Within r2SCAN+rVV10, the ligand transfer F* + NbCl5 → Cl* + NbFCl4, which hands Cl to a top Si atom (originally bonded to 3 O and 1 F) on non-crystalline SiO2 with 4.1 F atoms per square nanometre (lateral cell area of 1.45 nm²) (remark: this method missed its lab check on barriers; one patch of a glass that a learned potential made; the surface is metastable, as it has a lower form) is found to have an activation barrier (from the adsorbed state) of 1.28 eV, a transition-state energy (relative to the separated reactants) of 0.59 eV, a reverse barrier (from the adsorbed products) of 0.73 eV and an overall barrier (largest rise from any state to a later one, desorption included) of 1.28 eV.